DFT results

We ran DFT (r2SCAN) on BaPtZn (space group P63/mmc) (uniaxial strain ∥ [11-20]: +2%) and found that its average transverse strain is -0.796 %. We ran DFT (r2SCAN) on FrNbS4Tl2 (space group I-42m) (uniaxial strain ∥ [110]: -1.6%) and found that its average transverse strain is 0.751 %.